First-principles data

Crystal, Space group, System, Theory, Remark, Result
gas-phase dissociative electron attachment e⁻ + B(vinyl)2 → B(vinyl)⁻ + C2H3, -, -, B2GP-PLYP-D3(BJ)//ωB97X-D3(BJ), not checked against measurements; spin-contaminated, thermochemical threshold energy at 0 K 3.48 eV
substitutional O2 at the Se site in a freestanding InSe monolayer, -, -, dielectric-dependent range-separated hybrid r2SCAN, the defect holds the carrier little better than the perfect sheet does; a charge is only barely stable; such values missed their lab check, transition level above valence band (+2/+1) -0.20 eV; transition level below conduction band (+2/+1) 3.38 eV; transition level relative to the vacuum level (+2/+1) -7.14 eV; transition level above valence band (+1/0) 0.26 eV; transition level below conduction band (+1/0) 2.92 eV; transition level relative to the vacuum level (+1/0) -6.69 eV
an O vacancy with added F near the interface of amorphous HfO2 on amorphous InGaZnO4, -, 0.0 Å into the amorphous HfO2 from interface 1, r2SCAN, one site in one model; includes a wider rearrangement of the stack; a lower structure may be missing; not checked against measurements, "passivation reaction energy (negative if exothermic) exchanging atoms with F2 molecules (Fermi level at mid-gap of amorphous InGaZnO4) -2.89 eV; passivation reaction energy (negative if exothermic) from HF, releasing 1/2 H2 (Fermi level at mid-gap of amorphous InGaZnO4) -0.07 eV"
SiF3 adsorbed on Co/Si-terminated CoSi(100), -, -, RPBE//rev-vdW-DF2, the same calculation in rev-vdW-DF2 missed its lab check, "formation energy (against HF(g), SiH4(g) and H2(g)) -4.05 eV"
rutile TiO2 with 2 Al for Ti and 1 O vacancy in 16 formula units, -, "lowest arrangement found, (110) film clamped to the lattice of IrO2, space group Cm", PBEsol, not checked against measurements; the rutile cell can't hold a distortion that may lower it; for one orientation of the dopants, calculated band gap 2.18 eV
Al3Sc, Pm-3m, "Hf on Al's site at the superlattice intrinsic stacking fault on (111), with a shift of 1/3[-1-12]", r2SCAN, -, magnetic moment of Hf (on the site nearest the fault plane) 0.38 μB
perovskite SrTiO3 with 1 Hf for Ti in 4 formula units, -, "(001) film at -1% biaxial strain, space group P4, pseudocubic axes a ≤ b, single domain at 0 K and fixed strain", r2SCAN+rVV10 with PBEsol's Born charges and ε∞, "this method missed its lab check; functionals give different space groups; for one orientation of the dopants; the cell is polar, so this may be a frozen ferroelectric's response; omits the quantum motion that keeps real SrTiO3 non-polar", "permittivity between fields of ±1 MV/cm (normal to the film) 43.6; polarization induced by 1 MV/cm (normal to the film, in the stiffer sense) 3.48 μC/cm²; energy density stored at 1 MV/cm (normal to the film, in the stiffer sense) 1.67 J/cm³"
one Mg atom on free-standing monolayer InSe with one Se vacancy in the upper face, -, -, RPBE on r2SCAN+rVV10 geometries, the same calculation in r2SCAN+rVV10 missed its lab check; a lower state that displaces an atom of the sheet isn't counted, "binding energy (at its deepest site, against the free atom, positive if bound) 0.80 eV; energy relative to an adatom on the pristine sheet (at its deepest site) -0.84 eV"